First-principles data

bare monoclinic ZrO2(-111), ordered monolayer of the phosphonic acid C18H39O3P (R-PO(OH)2 → RPO3H* + H*, R = octadecyl, H* on a surface anion), 2.25 molecules per nm², 1 per cell by optB88-vdW on rev-vdW-DF2 geometries (remark: this kind of calculation missed its lab check; such changes were mostly too negative; protons moved, so the layer isn't quite the equation's product) => Φ$_{coated}$ − Φ$_{uncoated}$ (step in E$_{vac}$ at zero band bending) -1.06 eV
Hf adatom on D0_22 Al$_{3}$Hf(101) (Al-terminated), non-reconstructed surface, lowest-γ termination by GGA-PBEsol (remark: the same calculation in r2SCAN missed its lab check on pure metals' adatoms; its lowest form is Hf on Al's site plus Al adatom; a lower path may exist) => hopping barrier across [010] 1.47 eV, activation energy for diffusion perpendicular to [010] (formation + migration), stoichiometric crystal at 300 °C 3.00 eV, transition-state energy relative to the unreconstructed defect for migration perpendicular to [010] 0.91 eV
rock-salt scandium monophosphide by PBEsol + Boltzmann transport with electron-phonon scattering (remark: the same calculation in r2SCAN missed its lab check) => phonon contribution to the electrical resistivity at 295 K 12.0 μΩ cm, electron mean free path λ at 295 K, from the ρλ product and the phonon-limited resistivity 29.1 nm
fluorinated ($\bar{1}$11) facet of m-HfO$_{2}$ carrying 18.3 F per square nanometre, reaction Hf(OCH3)3* + F* + Si(CH3)3(OCH3)(g) → Hf(OCH3)4* + SiF(CH3)3(g) at a top Hf atom (originally bonded to already come out onto the surface, 6.3 Å from its site, and has 6 F), restructured surface, 1.31 nm² supercell by RPBE//r2SCAN+rVV10 (remark: not checked against measurements; includes a rearrangement of the surface; the surface has many rebuilt forms, and lower ones may exist; the surface is metastable, as it has a lower form) => energy change on ligand uptake 0.14 eV
gaseous Zr(OMe)4(NH3), name: amminetetramethoxozirconium by ωB97M-V without VV10//ωB97X-D3(BJ) (remark: not checked against measurements) => mean static electronic polarizability ⟨α⟩ 18.4 Å^3
Cl-covered Pd(110) at a coverage of 2.3 Cl atoms/nm², starting from the clean surface, removal of one surface atom as Pd(g), cell area 0.86 nm² by RPBE//r2SCAN+rVV10 (remark: not checked against measurements; an upper bound; its electronic state is in doubt; r2SCAN+rVV10's magnetism here may be an artefact) => removal energy at the easiest site found, with any ligands taken from the surface 3.24 eV
one O2 molecule on free-standing pristine monolayer 1H-MoS2 by HSE06-D3(BJ) on r2SCAN+rVV10 geometries (remark: r2SCAN+rVV10 missed its lab check on the few such cases measured; the gas may also react with the sheet) => E$_{ad}$ at the equilibrium physisorption distance (negative means bound) -0.113 eV
the reaction Si2H6* → SiH3SiH2* + H* on Mo(110) precovered with 10.7 F per nm², 1.12 nm² cell by harmonic transition-state theory on optB88-vdW//rev-vdW-DF2 (remark: the same calculation in rev-vdW-DF2 missed its lab check on clean surfaces' barriers; the layer rearranges into a higher form than its reference, and a lower one may exist; an adsorbed state may be short-lived; it may split as it lands; the layer has a lower arrangement that the search missed) => log₁₀ of the forward rate constant k$_{f}$ (s⁻¹) at 200 °C 11.1, log₁₀ of the forward rate constant k$_{f}$ (s⁻¹) at 300 °C 11.3, log₁₀ of the forward rate constant k$_{f}$ (s⁻¹) at 400 °C 11.4
gaseous BMe(NH2)2, name: diamino(methyl)borane by ωB97M-V//ωB97X-D3(BJ) => ionisation energy (vertical) 9.24 eV
Ir (Fm-3m), Au on Ir's site at the coherent twin boundary on (111) by r²SCAN (remark: this method missed its lab check) => change in fault energy per 1% of sites, estimated for a dilute random solid solution -0.6 mJ/m²
O vacancy near the amorphous HfO$_{2}$/amorphous SiO$_{2}$ interface, 2.0 Å into the amorphous HfO2 from interface 1, total charge 0, reaction: among the atoms of the O vacancy + H2, a step that breaks Hf-H, Hf-O, Hf-H, Hf-O, Hf-O and Hf-H and forms Hf-O, Hf-H, Hf-O, Hf-O, Hf-O, Hf-O, Hf-H, Hf-H and O-Si by r2SCAN+rVV10 (remark: one path at one site in one model; may include a change elsewhere in the stack; not checked against measurements) => final-state energy, E$_{FS}$, with the bare neutral site and H$_{2}$ in the gas phase as the energy zero -1.07 eV
gaseous CF3CN, name: trifluoroacetonitrile by PBE0-D3(BJ)//ωB97X-D3(BJ) (remark: this method's mean absolute error is over its lab check's limit) => adiabatic EA 0.16 eV
ZrN (Fm-3m), dissolved Li, rich limits set by the pure elements or spontaneous vacancies, ignoring other compounds by RPBE on r2SCAN geometries (remark: not checked against measurements) => equilibrium activation energy for diffusion by the interstitial mechanism, relative to its most stable site (Zr-rich limit) 4.87 eV, equilibrium activation energy for diffusion by the interstitial mechanism, relative to its most stable site (N-rich limit) 6.84 eV
Si(100)-(2×1)-H phase with all dimers doubly occupied as H–Si–Si–H, band of the twist of CH2 bonded to C and Si (mixed with the rock of CH3 bonded to C; the lower in wavenumber of 2 such; one mode per cell) at the reacting site after the step Si-H* + Si(nPr)(OMe)3 → Si-Si(nPr)(OMe)2* + MeOH, simulation cell of 1.2 nm² by rev-vdW-DF2 (remark: the product may have lower forms) => vibrational frequency in the harmonic approximation 970 cm-1
cleavage of iodine from surface-bound SiI$_{2}$CH$_{3}$, with SiICH$_{3}$ and I both staying adsorbed, on tetragonal WSi$_{2}$(112) terminated by silicon by harmonic transition-state theory on RPBE//rev-vdW-DF2 => log₁₀ of the forward rate constant k$_{f}$ (s⁻¹) at 200 °C 8.8, log₁₀ of the forward rate constant k$_{f}$ (s⁻¹) at 300 °C 9.4, log₁₀ of the forward rate constant k$_{f}$ (s⁻¹) at 400 °C 9.9, log10 of the reverse rate constant in s⁻¹ at 300 °C, per site at unit coverages 6.4
gas-phase reaction SiH3OC(CF3)(CHC(CF3)(O)) → SiH2OC(CF3)(CHC(CF3)(O)) + H by a collision-limit estimate on ωB97M(2)//PBE0-D3(BJ) with Lindemann falloff (remark: not checked against measurements) => log10(k$_{max}$ / s⁻¹) at 300 °C in 100 Pa N$_{2}$, with k$_{max}$ an upper bound on the rate constant -0.2
HCl adsorbed on bare anatase TiO2(001), coverage 0.78 per nm², intact by r2SCAN+rVV10 (remark: not checked against measurements; the real surface's reconstruction is left out; at best metastable, as a reacted form is lower in r2SCAN+rVV10; a bond of the surface opens) => energy of adsorption, negative when adsorption is favorable -0.43 eV
excess Ca atom in non-crystalline AlN, q = +2, cell-to-cell mean by r²SCAN (remark: a learned potential made the glass) => Bader charge of Ca in the initial state of the migration 1.48 e, net magnetic moment (spin) before the hop 0 μB, shortest interatomic distance to Ca in the initial state of migration 2.34 Å, elastic strain energy of the glass network at the start of migration 2.54 eV
bare RuAl(110), surface Al atom (bonded to 6 Ru and 4 Al, and to Cl and P of the adsorbate; level with the adsorbate-free surface's top heavy atom; one of 2 alike) beside reacted PCl3 (split into P (on Al and Ru) and 3 × Cl (on Al and Ru)), coverage 1.00 per nm² by PBEsol ΔSCF on r2SCAN+rVV10 geometries (remark: its lab check passed, but had no case like this; other products may be lower) => Al 2p3/2 chemical shift referenced to the substrate's own Al 2p3/2 line 1.05 eV
wurtzite gallium mononitride, Ga$_{\mathrm{N}}$ center, net spin moment: 2 μB for charge +2, 3 μB for charge +1 by HISS (remark: this method missed its lab check) => (+2/+1) defect level above the top of the valence band 1.48 eV, (+2/+1) defect level below the bottom of the conduction band 2.58 eV
In-Ga-Zn oxide (amorphous, 1:1:4 metal atomic ratio), In atom (bonded to 5 O and 1 H; to 5 O without the defect; 2.32 Å from the defect) at interstitial H (charge -1; as H on metal; nearest metals Ga at 1.5 Å, In at 2.3 Å, Zn at 2.5 Å, Zn at 2.5 Å and Zn at 3.1 Å) by r²SCAN (remark: not checked against measurements; a learned potential made the glass; usually not the lowest form at this charge; includes a lasting rearrangement of the glass; without the cell's charged background, about 0.2 eV higher per unit of positive charge; with the core hole its sign may differ) => initial-state In 1s core-level shift (CLS) from the mean In binding energy in the defect-free film 0.01 eV, ΔE$_{B}$(In 1s, initial state) with respect to the same site in the defect-free cell -0.08 eV
O vacancy near the amorphous Al$_{2}$O$_{3}$/amorphous InGa$_{3}$Zn$_{2}$O$_{8}$ interface, a-Al$_{2}$O$_{3}$ side, 5.2 Å from interface 1, site with 4 Al nearest neighbors by r²SCAN (remark: one site in one model; one charge is only metastable; a lower structure may be missing; the same calculation in HSE06 missed its lab check) => +2/+1 CTL referenced to the VBM of amorphous InGa$_{3}$Zn$_{2}$O$_{8}$ 2.71 eV, +2/0 CTL referenced to the VBM of amorphous InGa$_{3}$Zn$_{2}$O$_{8}$ 2.76 eV
a-InGaO (In:Ga = 1:1), O atom (bonded to 2 In and 1 Ga; 2.83 Å from the defect) at an O vacancy (charge 0; the missing O was bonded to 1 In and 2 Ga; nearest metals Ga at 1.5 Å, Ga at 1.6 Å, In at 2.3 Å, In at 3.5 Å and Ga at 3.6 Å) by r²SCAN (remark: not checked against measurements; a learned potential made the glass; includes a lasting rearrangement of the glass; with the core hole its sign may differ) => initial-state O 1s core-level shift (CLS) from the mean O binding energy in the defect-free film -0.26 eV, ΔE$_{B}$(O 1s, initial state) with respect to the same site in the defect-free cell -0.11 eV
hydroxyl-covered α-Al$_{2}$O$_{3}$(0001) surface bearing 15.3 bridging OH groups nm⁻², reaction O-H* + Si(nPr)Cl3 → O-Si(nPr)Cl2* + HCl (first ligand exchange), surface supercell of 1.37 nm² by rev-vdW-DF2//r2SCAN+rVV10 (remark: r2SCAN+rVV10 missed its lab check on barriers) => E$_{a}$ (relative to the adsorbed state) 1.11 eV, transition-state energy relative to the separated reactants 0.49 eV, reverse activation barrier with an intermediate as starting state 1.19 eV, overall energy barrier including desorption (largest rise from any state to a later one) 1.11 eV
vacant O site in amorphous Ga–Zn oxide (Ga:Zn = 2:1), mean value over the sites by DD-PBE0 (remark: a learned potential made the glass; may be too deep; leaves out levels buried in the valence band, so may be too shallow) => E$_{KS}$ − E$_{CBM}$ for the filled defect level, q = 0 -3.55 eV
Si–Si bond cleavage by HF in water at the (100)-like SiH(OH)-Si edge site of the H-terminated Si10 cage cluster, associative pathway, 3 additional explicit waters, etchant concentration 1 mol/L by ωB97M-V/C-PCM//B3LYP-D4 (remark: this method missed its lab check; in ωB97M-V/SMD it lies below a neighboring minimum, so is no barrier from that side) => relative Gibbs free energy of TS1 (Si-F bond forming and 2 H transfers, 25 °C, separated reactants set to zero) 66.4 kJ/mol
zirconium copper antimonide (Zr$_{5}$CuSb$_{3}$) (#193), crystal structure from r2SCAN by PBEsol + Boltzmann transport with a constant mean free path (remark: not checked against measurements) => transverse ordinary magnetoresistance Δρ/ρ$_{0}$ (three-axis mean, B × mean free path = 100 T·nm) 3.2 %, transverse ordinary magnetoresistance Δρ/ρ$_{0}$ (three-axis mean, B × mean free path = 1000 T·nm) 61 %, orbital LMR at B × MFP = 100 T nm (mean of three axes) 1.7 %, orbital LMR at B × MFP = 1000 T nm (mean of three axes) 24 %
gas-phase reaction SiMe3(OEt) → SiHMe3 + MeCHO by transition-state theory on CCSD(T)//PBE0-D3(BJ) (remark: not checked against measurements) => log10 of the high-pressure-limit rate constant in s⁻¹ at 200 °C -21.0, log10 of the high-pressure-limit rate constant in s⁻¹ at 300 °C -15.0, log10 of the high-pressure-limit rate constant in s⁻¹ at 400 °C -10.8
O vacancy in the near-interface region of SiO$_{2}$ on polar-face 4H-SiC, 2.5 Å deep in a-SiO$_{2}$ on C-face 4H-SiC (000$\bar{1}$), interface 2, 2 Si neighbours by HISS (remark: one site in one model; a metastable level in HSE06; the same calculation in HSE06 missed its lab check) => thermodynamic transition level ε(+2/+1) relative to the 4H-SiC valence band maximum 1.23 eV, thermodynamic transition level ε(+1/0) relative to the 4H-SiC valence band maximum 0.24 eV
wurtzite AlN with B on 16.7% of the cation sites, (0001) film at -2% biaxial strain, one quasi-random Al40B8N48 cell by r²SCAN (remark: the same calculation in r2SCAN+rVV10 missed its lab check) => optical dielectric constant normal to the c-axis 4.27, out-of-plane optical dielectric constant (parallel to c) 4.58
gaseous MoF4 by PBE0-D3(BJ) => μ 0.01 D, HOMO energy level -7.46 eV, calculated HOMO–LUMO separation 4.89 eV, vibrational energy at 0 K 19.9 kJ/mol, standard molar entropy S°_m(298 K) 343 J/(mol K)
the reaction AlH(CH3)Cl* → AlHCl* + CH3* on Al-terminated Al3Ta(110) by harmonic transition-state theory on RPBE//rev-vdW-DF2 => log₁₀ of the forward rate constant k$_{f}$ (s⁻¹) at 200 °C 4.2, log₁₀ of the forward rate constant k$_{f}$ (s⁻¹) at 300 °C 5.7, log₁₀ of the forward rate constant k$_{f}$ (s⁻¹) at 400 °C 6.7, log10 of the reverse rate constant in s⁻¹ at 300 °C, per site at unit coverages 9.9, log10 of the reaction probability per incident gas molecule at 300 °C -0.9